crystal	case	theory	remark	Co Bader charge (ground state) [e]	q_Bader(Co) with the core hole (hole charge included) [e]	local spin moment m_s(Co) in the ground state [Bohr magnetons]	on-site spin magnetic moment μ_s of Co (XPS final state, with core hole) [Bohr magnetons]
pristine Co(0001)	surface Co atom (bonded to 9 Co, and to Cl of the adsorbate; level with the adsorbate-free surface's top heavy atom; one of 8 alike) beside reacted InCl3 (split into In (on Co) and 3 × Cl (on Co)), coverage 1.19 per nm²	r²SCAN on r²SCAN+rVV10 geometries	other products may be lower	0.15	0.02	1.87	0.53